Computed values

## TiPtSi [Pnma], +2% biaxial strain in the (010) plane
r2SCAN+rVV10 results
calculated band gap: 0.0 eV

## ordered CdSe₀.₅Te₀.₅ [R3m], (0001) biaxial strain, ε = +3%
vdW-DF2 results
remark: doubtful: the gap is so narrow that the bands may be crossed or inverted
calculated band gap: 0.1 eV